With PBEsol ΔSCF on r²SCAN+rVV10 geometries, we obtain for a surface Ta atom (bonded to 5 N, and to Cl of the adsorbate; level with the adsorbate-free surface's top heavy atom) beside reacted Cl2 (split into 2 × Cl (on Ta)) on bare, distorted (100) surface of cubic TaN (adsorbate coverage of 0.65 per nm²) (remark: its lab check passed, but had no case like this; the thin slab distorts; the surface is metastable, as it has a lower form; the slab is probably too thin, so it may be 0.4 eV off; other products may be lower) a core-level Ta 4f7/2 binding-energy shift (relative to the substrate's own line) of 0.13 eV.